{"compound": "HfZrO4", "space_group": "Pc", "system": "Sc on Hf's site next to interstitial H, polar orthorhombic phase, Hf and Zr in alternate (001) planes, charge +1, spin 1/2, about C1 symmetry, nucleus: Zr with 7 O at 2.02 to 2.28 Å, 2.28 Å from the atom with the most spin", "method": "r²SCAN on HSE06 geometries", "remark": "the isotropic part lacks core polarization; in a test radical the isotropic part was over 25% off the all-electron value", "⁹¹Zr anisotropic hyperfine coupling constant b (A∥ = a + 2b) [MHz]": 0.35}